Calculated properties

* RbFrAs3 (Fmmm): r2SCAN+rVV10 shifted to the HSE06 gap absorption threshold for vertical transitions at α = 10 μm⁻¹ 1.60 eV, ideal solar cell efficiency η (thickness L = 0.5 μm, direct absorption) 22.9 %
* GaRh3Sc2 (P-3m1): r²SCAN atomic volume 15 Å³/atom
* PaFeBiO5 (C2/c): r2SCAN+U valence-band separation E_v1 − E_v2 within the VBM spin channel 0.48 eV
* CsCO (I4/mmm): r²SCAN cesium electric field gradient (V_zz) 4.10 ×10²¹ V/m², asymmetry parameter of the electric field gradient at Cs 0.00, absolute value of eQV_zz/h at the cesium nucleus 0.340 MHz, highest Cs NQR frequency 0.073 MHz, carbon electric field gradient (V_zz) 0.56 ×10²¹ V/m², asymmetry parameter of the electric field gradient at C 0.00
* MoCdTlF7 (Cmcm): r2SCAN+U average Bader volume per Tl atom 30.5 Å3, average Bader volume per Cd atom 13.4 Å3, average Bader volume per Mo atom 10.1 Å3, average Bader volume per F atom 14.4 Å3
* LiTiO5As (Pnma): r²SCAN hole eff. mass (b direction) 2.1 mₑ, effective mass of holes in the a direction 3.8 mₑ, hole mass parallel to the c-axis 4.7 mₑ
* orthorhombic MnHoO3: r2SCAN+U distance between the nearest manganese and oxygen atoms 1.91 Å, distance between the nearest holmium and oxygen atoms 2.23 Å
* Ag2As3 (C2/m): r²SCAN splitting of the top two valence bands 0.02 eV
* InSn4Te5 (Immm): r2SCAN+rVV10 absorptive part of the interband relative permittivity at 0.5 eV 61, absorptive part of the interband relative permittivity at 0.75 eV 25, absorptive part of the interband relative permittivity at 1 eV 22, absorptive part of the interband relative permittivity at 1.25 eV 38, absorptive part of the interband relative permittivity at 1.5 eV 44, absorptive part of the interband relative permittivity at 2 eV 46
* Y4CN (Imma): r²SCAN yttrium 4d occupation number per atom 1.8, occupied Y 4d band center relative to the Fermi level -1.85 eV, carbon 2p occupation number per atom 3.3, occupied C 2p band center relative to the Fermi level -2.17 eV, nitrogen 2p occupation number per atom 4.2, occupied N 2p band center relative to the Fermi level -3.61 eV
* Mg2Ca2GeSi (P4mm): r²SCAN distance between the nearest magnesium and silicon atoms 2.76 Å, distance between the nearest magnesium and germanium atoms 2.78 Å, distance between the nearest calcium and germanium atoms 3.07 Å, distance between the nearest calcium and silicon atoms 3.09 Å
* Mn3CrSc2 (C2): r²SCAN magnetic moment per atom 0.0 μB per atom
* Cu4Si (Imma): r²SCAN silicon electric field gradient (V_zz) -1.66 ×10²¹ V/m², asymmetry parameter of the electric field gradient at Si 0.98
* orthorhombic FeLi2Cl4 (Imma): r2SCAN+U magnetic moment per atom 0.0 μB per atom
* CuSrNaS2 (P2/c): r²SCAN atomic volume 23 Å³/atom
* Cu2CaAs2 (I4/mmm): r²SCAN E_f -0.6 eV atom⁻¹
* BaPb2Cl6 (P-31m): r2SCAN+rVV10 barium electric field gradient (V_zz) 2.81 ×10²¹ V/m², asymmetry parameter of the electric field gradient at Ba 0.00, absolute value of eQV_zz/h at the barium nucleus 16.0 MHz, highest Ba NQR frequency 8.02 MHz, lead electric field gradient (V_zz) 3.66 ×10²¹ V/m², asymmetry parameter of the electric field gradient at Pb 0.00
* Ga2Ni9Ge (P4/mmm): r²SCAN mean atoms-in-molecules (AIM) charge on Ni -0.13 e, mean atoms-in-molecules (AIM) charge on Ga 0.46 e, mean atoms-in-molecules (AIM) charge on Ge 0.22 e
* GaPd12Fe3 (P4/mmm): r²SCAN density of states at the Fermi energy 0.50 per eV per atom
* NbHfInO6 (P-31c): r²SCAN dE_g/dP 12.7 meV/GPa, theoretical dE_g/d ln V -2.13 eV, theoretical V(∂E_g^dir/∂V) -2.95 eV, B 167 GPa
* IrAgF7 (Pnma): r²SCAN E_f -1.6 eV atom⁻¹
* CoGd3Ge2 (Pnma): r²SCAN magnetic moment on the cobalt atom -1.53 μ_B
* SnRuMnCr (F-43m): r²SCAN unsigned on-site spin magnetic moment (Cr, w/ SOC) 3.12 μ_B, unsigned on-site spin magnetic moment (Mn, w/ SOC) 3.86 μ_B, unsigned on-site spin magnetic moment (Ru, w/ SOC) 0.36 μ_B, total m_s (with SOC) 1.05 μB per formula unit
* Al2PtRhTi2 (P-6m2): r²SCAN volume dependence of the magnetic moment, ∂ln m/∂ln V 6.07, B 154 GPa